With r2SCAN with semicore states, we obtain for an O atom (bonded to 2 Ga and 1 Zn at 1.83 to 1.95 Å) (the lower in coupling of 2 such) in a-Ga-Zn-O (cation ratio Ga:Zn = 5:1) (defect-free, melt-quenched sample 8) (remark: such values missed their lab check; a learned potential made the glass) a quadrupole coupling C_Q of ¹⁷O of 4.55 MHz.
Calculations on one impact of a neutral 5 eV H atom on bare W(110) (incident along the normal, on a line that passes 0.87 Å from W at the top and 0.84 Å from W 2.1 Å below the top, slab at 0 K, depths below the host's highest atom, negative above it) with r2SCAN molecular dynamics (remark: one trajectory, not a mean; leaves out the loss to the electrons, which may be larger) yield a kinetic energy of the projectile (at 0.3 fs) of 5.57 eV, a kinetic energy of the projectile (at 2.1 fs) of 6.74 eV, a kinetic energy of the projectile (at 3.8 fs) of 7.33 eV, a kinetic energy of the projectile (at 5.7 fs) of 3.90 eV, a kinetic energy of the projectile (at 6 fs) of 3.67 eV and a kinetic energy of the projectile (at 7.8 fs) of 7.01 eV.
With HSE06 ΔSCF on r2SCAN+rVV10 geometries, we obtain for a Ge atom (bonded to 4 H) of intact adsorbed GeH4 on clean (001) face of HfO₂ in the monoclinic phase (coverage = 0.95/nm2) (remark: its lab check passed, but had no case like this; the surface is metastable, as it has a lower form; a 3p hole stands in for the 3d one; at best metastable, as a reacted form is lower) a core-level Ge 3d5/2 binding energy (from the vacuum level of the adsorbate-free surface, calibrated to one measured line) of 36.75 eV.
With hybrid DFT (HSE06), we obtain for a pair made of a substitutional sulfur atom and a substitutional sulfur atom in cubic diamond (carbon) (lowest-energy configuration for each charge state) a lowest principal value of the elastic dipole (positive if it expands the crystal) (charge 0) of 30.3 eV, a middle principal value of the elastic dipole (positive if it expands the crystal) (charge 0) of 30.3 eV and a highest principal value of the elastic dipole (positive if it expands the crystal) (charge 0) of 74.4 eV.
Calculations on a pair made of beryllium in an interstitial position and substitutional iron on the gallium site in wurtzite gallium(III) nitride (charge +1, Cs symmetry, local vibrational mode: the 6th highest of 7, mostly of atoms other than the defect's Be, in a phonon gap) with DFT (r2SCAN) (remark: its lab check passed, but had no case like this) yield a harmonic wavenumber of 460 cm-1.
Calculations on the reaction CH3OH* → CH3O* + H* on Rh(111) precovered with 11.9 O per nm² (1.01 nm² cell) with r2SCAN+rVV10//rev-vdW-DF2 (remark: the same calculation in rev-vdW-DF2 missed its lab check on clean surfaces' barriers; the slab's lower magnetic state isn't used) yield an activation barrier from the adsorbed reactant of 1.52 eV, a reverse activation barrier from the separately adsorbed products of 0.39 eV, an energy of the transition state relative to the gas-phase reactant of 0.49 eV and an energy of the transition state less that on the clean surface, both relative to the gas of 0.45 eV.
Calculations on an O atom (bonded to 1 In and 2 Ga at 1.81 to 2.08 Å) in amorphous In-Ga oxide (In:Ga = 1:5) (defect-free, quenched sample 8) with LAK on r2SCAN geometries (remark: such values missed their lab check; a learned potential made the glass) yield a quadrupole coupling C_Q of ¹⁷O of 5.72 MHz.
Calculations on a pair made of substitutional boron on the magnesium site and substitutional boron on the magnesium site in rock salt magnesia (charge +1, spin 1/2, about C2 symmetry, nucleus: O with 6 Mg at 2.08 to 2.20 Å, 2.79 Å from the atom with the most spin, mean of 2 alike) with r2SCAN on HSE06 geometries (remark: this charge is never the stable one) yield a quadrupole coupling eQVzz/h of ¹⁷O of 0.66 MHz and a net spin on the atom (in its Voronoi cell) of 0.001 electrons.
With r2SCAN-D4//rev-vdW-DF2, we obtain for the sublimation Zn4(C5H9O2)4(Et)4(s) → Zn4(C5H9O2)4(Et)4(g) (C5H9O2 has SMILES [O-]CC1CCCO1) (molecular solid, space group: I41/a, formula units per primitive cell: 2) (remark: the same calculation in rev-vdW-DF2 missed its lab check on differences between like compounds) a static sublimation energy (no vibrations) of 166.9 kJ/mol, a sublimation enthalpy at 298 K of 165.6 kJ/mol and a D4 dispersion part of the static sublimation energy of 119.8 kJ/mol.
Calculations on an Al atom (in AlCl2; bonded to 2 Cl, and to 2 O of the surface) of the adsorbed product of the step O-H* + AlCl3 → O-AlCl2* + HCl on hydroxylated anatase TiO2(001), with 4.7 terminal OH per nm² (coverage 0.78 per nm²) with HSE06 ΔSCF on r2SCAN+rVV10 geometries (remark: its lab check passed, but had no case like this; the real surface's full reconstruction is left out; its calibration, in a metal, may not carry over; the product may have lower forms) yield a core-level Al 2p3/2 binding energy (from the vacuum level of the adsorbate-free surface, calibrated to one measured line) of 79.90 eV.
Calculations on the titanium-containing Σ = 5 (001) twist boundary in face-centred cubic Cu (substitutional (Cu replaced), solute loading 3.13 atoms per nm²) with DFT (r2SCAN) yield a shortest Ti-Cu distance of 2.66 Å, a Bader charge of the Ti solute of 1.40 e and an expansion normal to the boundary, relative to the clean one of 0.11 Å.
With HSE06-D3(BJ)//r2SCAN+rVV10, we obtain for the reaction Ga (adatom) + Si (top layer) → Ga (top layer) + Si (adatom) (an adatom's exchange into the top layer) on clean Si₀.₇₅Ge₀.₂₅(001)-(2×1) strained to Si (−1.0%) (2.36 nm² simulation cell) (remark: not checked against measurements; a bare dimer is flat rather than buckled in some state; one random arrangement of the alloy) a reaction energy of 0.59 eV.